r²SCAN+rVV10 with HSE06 band edges gives arsenic at the tungsten position in 2H-WSe2 (remark: this method missed its lab check on levels) a zero phonon line (electron capture at charge 0) of 0.93 eV, a relaxation energy (electron capture at charge 0) of 0.02 eV and an emission width at 300 K (electron capture at charge 0) of 0.08 eV.

rev-vdW-DF2 predicts that shcherbinaite (V2O5) (remark: has imaginary modes) has a highest phonon frequency, without LO-TO splitting of 1050 cm-1, a zero-point energy of 0.076 eV/atom and a vibrational entropy at 298 K per mole of formula units of 133.3 J/(mol K).

PBEsol on HSE06 geometries gives the hydrogen–nitrogen complex (H_i–N_i) in GaN (charge +1, spin 1/2, about C1 symmetry, nucleus: Ga with 4 N at 1.90 to 1.94 Å, 1.92 Å from the atom with the most spin) (remark: the isotropic part lacks core polarization) an isotropic ⁶⁹Ga hyperfine coupling a of -49.7 MHz and an axial ⁶⁹Ga hyperfine coupling b (A∥ = a + 2b) of -1.50 MHz.

LDA on r²SCAN+rVV10 geometries predicts that wurtzite GaN with Mg replacing Ga at the 180° domain wall on (10-10) (the zigzag inversion boundary IDB*, charge -1, one defect per 197 Å² of wall, wall moving held flat) (remark: not checked against measurements; uncorrected for its images' field, which can attract the wall) has a barrier for the wall to step through the defect (easier direction) of 6.464 eV, a barrier for the wall to step through the defect (harder direction) of 6.664 eV, a highest overall climb for the wall to pass the defect (easier direction) of 6.840 eV and a highest overall climb for the wall to pass the defect (harder direction) of 6.841 eV.

r2SCAN gives an O atom (bonded to 4 Zn; 2.65 Å from the defect) at an O vacancy holding one H (charge -1; as H on metal; the missing O was bonded to 1 In and 3 Zn; nearest metals Zn at 1.5 Å, Zn at 1.7 Å, Zn at 1.8 Å, Zn at 2.6 Å and Zn at 2.9 Å) in amorphous In-Zn oxide (In:Zn = 1:3) (remark: not checked against measurements; a learned potential made the glass; metals trap two of the electrons, and in HSE06 such forms are almost never as stable as charge +1; without the cell's charged background, about 0.2 eV higher per unit of positive charge; with the core hole its sign may differ) an initial-state O 1s binding-energy shift (relative to its element's mean in the defect-free film) of 0.29 eV and an initial-state O 1s binding-energy shift (relative to the same atom without the defect) of 0.35 eV.

HISS predicts that an O vacancy in amorphous In-Ga-Zn oxide (In:Ga:Zn = 3:1:2) (168-atom sample no. 4) (remark: a learned potential made the glass; not checked against measurements; corrected for the glass's own relaxation) has a long-range migration barrier from the deepest site (charge +2) of 2.02 eV.

r2SCAN predicts that polar o-ZrO2 with 25% of the cations replaced by Ti (stress-free, one quasi-random Zr24Ti8O64 cell) (remark: not checked against measurements) has a lattice constant a of 5.406 Å, a lattice constant b of 4.983 Å and a lattice constant c of 5.062 Å.

r²SCAN on HSE06 geometries predicts that the arsenic–hydrogen complex (As_Si–H_i) in α-quartz SiO2 (No. 154) (charge -1, spin 1/2, about C1 symmetry, nucleus: O with 1 Si at 1.60 Å and 1 As at 1.87 Å, 1.87 Å from the atom with the most spin) (remark: this charge is never the stable one) has a quadrupole coupling eQVzz/h of ¹⁷O of -6.24 MHz and a net spin on the atom (in its Voronoi cell) of 0.037 electrons.

RPBE//r²SCAN+rVV10 gives a neutral Bi atom on Si's site in Cl-covered Si(001)-2×1 (2.36 nm² cell) (remark: r2SCAN+rVV10 missed its lab check) a segregation energy from the ninth atomic layer to the top atomic layer (negative if favourable) of -0.36 eV, a segregation energy from the ninth atomic layer to the second atomic layer (negative if favourable) of -0.20 eV, a segregation energy from the ninth atomic layer to the third atomic layer (between the dimer rows) (negative if favourable) of -0.15 eV, a segregation energy from the ninth atomic layer to the third atomic layer (under a dimer row) (negative if favourable) of 0.06 eV, a segregation energy from the ninth atomic layer to the fourth atomic layer (between the dimer rows) (negative if favourable) of -0.19 eV and a segregation energy from the ninth atomic layer to the fourth atomic layer (under a dimer row) (negative if favourable) of 0.10 eV.

LDA gives beryllium-doped ZrO2 in the polar Pca2_1 phase, Be on 3.12% of cation sites with compensating V_O on 1.56% of O sites ((001) film at -2% biaxial strain, one quasi-random Zr31BeO63 cell, single domain, axis 1 the long one and 3 along the polarization as counted from fluorite) (remark: not checked against measurements) a piezoelectric constant e31 of -0.43 C/m², a piezoelectric constant e32 of -1.85 C/m², a piezoelectric constant e15 of 0.16 C/m² and a piezoelectric constant e24 of 0.91 C/m².

PBE0-D3(BJ) on r²SCAN+rVV10 geometries gives one He atom in amorphous sp²-bonded BN (at one cell's lowest site, centred 2.76 Å from the nearest atom of the undisturbed glass, closest contact He to B 2.76 Å) (remark: not checked against measurements; the glass is a bond-switching model) a solution energy (from the free gas, negative if bound) of -0.02 eV.

r2SCAN gives the 11 O atoms (those within 4 Å of the defect) at interstitial H (charge -1; as H on metal; nearest metals Zn at 1.8 Å, In at 1.9 Å, Zn at 2.0 Å, Zn at 3.0 Å and In at 3.1 Å) in amorphous In-Zn mixed oxide with a molar In-to-Zn ratio of 1:1 (remark: not checked against measurements; a learned potential made the glass; it may ionize in a larger cell; usually not the lowest form at this charge; without the cell's charged background, about 0.2 eV higher per unit of positive charge) a mean initial-state O 1s binding-energy shift (relative to the same atoms without the defect) of -0.14 eV.